{"formula": "Au₂ZnSnTe₄", "sg": "I4̄2m", "xc": "DFT-PBEsol", "density of states within about 0.4 eV of the Fermi level [states/eV per atom]": 0.253}
{"formula": "HfPtSe₃Te", "case": "atomically thin sheet", "xc": "revPBE", "remark": "doubtful", "density of states within about 0.4 eV of the Fermi level [states/eV per atom]": 0.174}
{"formula": "SnSb₂S₂Te₂", "sg": "R3̄m", "case": "neutral tin-on-tellurium antisite defect, 28-atom cell", "xc": "DFT (LDA)", "density of states within about 0.4 eV of the Fermi level [states/eV per atom]": 0.365}
{"formula": "Co₃NiSi₈", "sg": "Pm3̄m", "case": "zinc replacing silicon, 1 in 16", "xc": "DFT (LDA)", "density of states within about 0.4 eV of the Fermi level [states/eV per atom]": 0.362}
{"formula": "NbSnS₄", "sg": "P3̄m1", "case": "tellurium replacing sulfur (next to 3 Nb), 1 in 16", "xc": "PBE+D3(BJ)", "density of states within about 0.4 eV of the Fermi level [states/eV per atom]": 0.309}
{"formula": "Ti3PtSi4", "sg": "Pm", "case": "Sc substituting for Ti (site 3 of 3), 1 in 12", "xc": "DFT-PBEsol", "density of states within about 0.4 eV of the Fermi level [states/eV per atom]": 0.593}
{"formula": "Mo₂SeTe₃", "sg": "Pm", "case": "bismuth replacing tellurium (site 3 of 6), 16.7% Bi", "xc": "DFT (LDA)", "density of states within about 0.4 eV of the Fermi level [states/eV per atom]": 0.425}
{"formula": "ZrIrNi₂Si₄", "sg": "Pm", "xc": "DFT-PBE", "density of states within about 0.4 eV of the Fermi level [states/eV per atom]": 0.373}
{"formula": "LuRu3B2", "sg": "P6/mmm", "xc": "DFT-PBEsol", "density of states within about 0.4 eV of the Fermi level [states/eV per atom]": 0.650}
{"formula": "Pt2CuAl", "sg": "P4/mmm", "case": "Ag substituting for Cu, 25% Ag", "xc": "WC", "density of states within about 0.4 eV of the Fermi level [states/eV per atom]": 0.218}
{"formula": "LaSbTe", "sg": "P4/nmm", "case": "neutral tellurium self-interstitial, 24-atom cell", "xc": "DFT (LDA)", "remark": "doubtful", "density of states within about 0.4 eV of the Fermi level [states/eV per atom]": 0.360}
{"formula": "GeSb₂Te₄", "sg": "R3̄m", "case": "neutral germanium-on-tellurium antisite defect (next to 3 Sb and 3 Te), 28-atom cell", "xc": "DFT-r2SCAN", "density of states within about 0.4 eV of the Fermi level [states/eV per atom]": 0.391}
{"formula": "Ga2NP", "sg": "P3m1", "xc": "DFT-PBEsol", "density of states within about 0.4 eV of the Fermi level [states/eV per atom]": 0.070}
{"formula": "fcc Ag", "case": "substitutional gold impurity, 1 in 27", "xc": "DFT-PBE", "remark": "doubtful", "density of states within about 0.4 eV of the Fermi level [states/eV per atom]": 0.267}
{"formula": "LaZn3O4", "sg": "P-43m", "xc": "DFT-r2SCAN", "density of states within about 0.4 eV of the Fermi level [states/eV per atom]": 0.133, "energy of mixing from ZnO and LaO in the F-43m structure [meV/atom]": 20.84}
{"formula": "NiCuZn₂", "sg": "Pmmm", "case": "under -2.4% of biaxial strain in the (010) plane ({001} on the underlying tetragonal axes)", "xc": "DFT-PBEsol", "density of states within about 0.4 eV of the Fermi level [states/eV per atom]": 0.390}